First-principles data

Formula; Method; Remark; Result
gas-phase oxidative addition IrCp(CO) + HBr → IrHCpBr(CO); collision theory for hard spheres 5 Å across; "not checked against measurements; no saddle was found, and the real rate may be far lower; needs a change of spin, so may be far slower; another path, which needs no crossing of spins, may set the rate; may be far slower at low pressure"; "upper limit on log10 of the high-pressure limiting rate coefficient in cm³ molecule⁻¹ s⁻¹ for the singlet channel at 100 °C -9.6; upper limit on log10 of the high-pressure limiting rate coefficient in cm³ molecule⁻¹ s⁻¹ for the singlet channel at 200 °C -9.5; upper limit on log10 of the high-pressure limiting rate coefficient in cm³ molecule⁻¹ s⁻¹ for the singlet channel at 300 °C -9.5; upper limit on log10 of the high-pressure limiting rate coefficient in cm³ molecule⁻¹ s⁻¹ for the singlet channel at 400 °C -9.4"
the gas-phase protolysis Zr(NH2)F3 + NH3 → Zr(NH2)2F2 + HF; collision-limit rate theory on r2SCAN-D4//ωB97X-D3(BJ); "the same calculation in ωB97M-V missed its lab check on rates; no saddle was found, and the real rate may be far lower"; "upper bound on log10(k∞/cm³ molecule⁻¹ s⁻¹) at 100 °C -26.1; upper bound on log10(k∞/cm³ molecule⁻¹ s⁻¹) at 200 °C -22.5; upper bound on log10(k∞/cm³ molecule⁻¹ s⁻¹) at 300 °C -20.1; upper bound on log10(k∞/cm³ molecule⁻¹ s⁻¹) at 400 °C -18.4"
TiCl3 + GeH3Cl abstraction channel of the gas-phase TiCl4 + GeH3 reaction; collision-limit rate theory on PW6B95-D3(BJ)//ωB97X-D3(BJ); "not checked against measurements; no saddle was found, and the real rate may be far lower"; "upper bound on log10(k∞/cm³ molecule⁻¹ s⁻¹) at 100 °C -9.5; upper bound on log10(k∞/cm³ molecule⁻¹ s⁻¹) at 200 °C -9.5; upper bound on log10(k∞/cm³ molecule⁻¹ s⁻¹) at 300 °C -9.4; upper bound on log10(k∞/cm³ molecule⁻¹ s⁻¹) at 400 °C -9.4"
gas-phase ligand-exchange reaction TaH(CH3O)4 + AlH3 → TaH2(CH3O)3 + AlH2(CH3O); collision-limit rate theory on PBE0-D3(BJ)//ωB97X-D3(BJ); "not checked against measurements; no saddle was found, and the real rate may be far lower; the pair may be trapped as a complex"; "upper bound on log10(k∞/cm³ molecule⁻¹ s⁻¹) at 100 °C -9.7; upper bound on log10(k∞/cm³ molecule⁻¹ s⁻¹) at 200 °C -9.5; upper bound on log10(k∞/cm³ molecule⁻¹ s⁻¹) at 300 °C -9.4; upper bound on log10(k∞/cm³ molecule⁻¹ s⁻¹) at 400 °C -9.3"